First-principles data

Compound & Symmetry & Theory & Density [g/cm³] & Energy above competing phases [meV/atom] & Cohesive energy [eV/atom] \\
\hline
triclinic TcCrLa2O8 & P-1, triclinic & r2SCAN & 5.86 & 159 & 5.91 \\